Simulation summary

crystal & case & functional & remark & result \\
\hline
the reaction H2O2* → 2 OH* on Ir(111) precovered with 2.9 PF3 per nm² & 1.03 nm² cell & optB88-vdW//rev-vdW-DF2 & the same calculation in rev-vdW-DF2 missed its lab check on clean surfaces' barriers & activation barrier relative to the adsorbed reactant 0.03 eV; reverse barrier referenced to the products adsorbed separately 2.36 eV; change in apparent activation energy relative to the clean surface, both measured from the gas phase -0.10 eV \\
reaction Si2H6* → 2 SiH3* on Rh(211) precovered with 1.7 hfac per nm² & 1.78 nm² cell, hfac: hexafluoroacetylacetonate & rev-vdW-DF2 & this method missed its lab check on clean surfaces' barriers; an adsorbed state may be short-lived; only a state on top of the layer, and a chemisorbed one may have been missed; it may split as it lands; the layer has a lower arrangement that the search missed; the layer rearranges into a higher form than its reference, and a lower one may exist; the search may have missed a lower arrangement of the layer; the path may rise further; only an estimate, as no saddle converged & activation barrier relative to the adsorbed reactant 0.28 eV \\
surface reaction Al(CH$_{3}$CH(CH$_{2}$)CH$_{3}$)[MeC(NMe)2]* → Al(CH$_{3}$CH(CH$_{2}$)CH$_{3}$)* + MeC(NMe)2* on RuAl(110) terminated by Al and Ru & Me-amd: N,N'-dimethylacetamidinate & optB88-vdW//rev-vdW-DF2 & the same calculation in rev-vdW-DF2 missed its lab check & activation barrier relative to the adsorbed reactant 0.33 eV \\
dissociation step *HCOOH → *HCO + *OH on Br/Mo(321) with 6.3 Br atoms per nm² already on the surface & A = 1.11 nm² & RPBE//rev-vdW-DF2 & the reactant is unbound in this method, so this means little & activation barrier relative to the adsorbed reactant 0.36 eV \\
reaction Ru(CH2CHCHCH2)(PhEt)* → Ru(CH2CHCHCH2)* + PhEt* on Ru(0001) precovered with 7.5 H per nm² & 1.59 nm² cell, PhEt: ethylbenzene & RPBE//rev-vdW-DF2 & a bond is so stretched that an adsorbate may be little more than its pieces & activation barrier relative to the adsorbed reactant 0.02 eV \\
the reaction CH2CH* → CH2C* + H* on Al/Cu-terminated η2-CuAl(001) (axes b < c < a) & - & rev-vdW-DF2 & this method missed its lab check & activation barrier relative to the adsorbed reactant 1.45 eV \\
step Al(N,N'-dimethylacetamidinate)(CH$_{3}$)* → Al(CH$_{3}$)* + N,N'-dimethylacetamidinate* on Al-terminated NiAl(100) & Me-amd: N,N'-dimethylacetamidinate & r2SCAN+rVV10//rev-vdW-DF2 & the same calculation in rev-vdW-DF2 missed its lab check & activation barrier relative to the adsorbed reactant 0.78 eV \\
SiF$_{3}$N(CH$_{3}$)$_{2}$* dissociation to SiF$_{2}$N(CH$_{3}$)$_{2}$* + F* on the CoSi$_{2}$(110) surface exposing both Co and Si & - & RPBE//rev-vdW-DF2 & the saddle is mainly another motion than the bond's breaking; the reactant is unbound in this method, so this means little & activation barrier relative to the adsorbed reactant 0.77 eV \\
reaction SiH2I2* → SiHI2* + H* on Si-terminated tetragonal MoSi2(112) precovered with 3.6 (Cp) per nm² & A = 1.65 nm² & rev-vdW-DF2 & this method missed its lab check on clean surfaces' barriers; the layer rearranges into a higher form than its reference, and a lower one may exist; the search may have missed a lower arrangement of the layer; the barrier may be too low, as DFT didn't follow the whole path & activation barrier relative to the adsorbed reactant 1.32 eV; reverse barrier referenced to the products adsorbed separately 1.16 eV; energy of the activated complex relative to the reactant in the gas phase 0.91 eV \\
reaction Hf(NH2)CpCl* → Hf(NH2)Cl* + (Cp)* on Hf/N-terminated HfN(100) & - & rev-vdW-DF2 & this method missed its lab check; a much lower path may exist & activation barrier relative to the adsorbed reactant 1.36 eV \\
reaction Al(CH3CH(CH2)CH3)* → Al* + CH3CH(CH2)CH3* on Al/Cu-terminated θ-CuAl2(101) & - & rev-vdW-DF2 & this method missed its lab check & activation barrier relative to the adsorbed reactant 0.76 eV \\
H loss from SiH$_{3}$Cl* to give SiH$_{2}$Cl* and H* on the Si-terminated (110) facet of Mo$_{3}$Si already carrying 5.9 I adatoms per nm² & A = 1.35 nm² & RPBE//rev-vdW-DF2 & the layer rearranges into a higher form than its reference, and a lower one may exist; getting through the layer probably has a higher barrier; the reactant is unbound in this method, so this means little & activation barrier relative to the adsorbed reactant 1.41 eV \\
reaction Ni(Me-amd)2* → Ni(CH3NC(CH3)NCH2)(Me-amd)* + H* on Ni/Si-terminated NiSi(111) precovered with 1.3 Me-amd per nm² & 1.54 nm² cell, Me-amd: N,N'-dimethylacetamidinate & RPBE//rev-vdW-DF2 & - & activation barrier relative to the adsorbed reactant 0.93 eV; energy of the activated complex relative to the reactant in the gas phase -0.16 eV; change in apparent activation energy relative to the clean surface, both measured from the gas phase 0.79 eV \\
the reaction Sc(Me-amd)3* → Sc(CH3NC(CH3)NCH2)(Me-amd)2* + H* on Al/Sc-terminated Al3Sc(111) precovered with 10.3 Sc per nm² & 2.03 nm² cell, Me-amd: N,N'-dimethylacetamidinate & RPBE//rev-vdW-DF2 & the surface itself rearranges; the barrier may be too high, as the path starts above the reactants' lowest state & activation barrier relative to the adsorbed reactant 0.60 eV \\
*CH$_{3}$CH(CH$_{3}$)OH → *CH$_{3}$CH(CH$_{2}$)OH + *H over Pt(111) & - & r2SCAN+rVV10//rev-vdW-DF2 & the same calculation in rev-vdW-DF2 missed its lab check & activation barrier relative to the adsorbed reactant 0.73 eV; energy of the activated complex relative to the reactant in the gas phase -0.22 eV \\
reaction Al(Cp)* → Al* + (Cp)* on Al-terminated Ni2Al3(10-11) & - & RPBE//rev-vdW-DF2 & - & activation barrier relative to the adsorbed reactant 0.65 eV; energy of the activated complex relative to the reactant in the gas phase -0.68 eV \\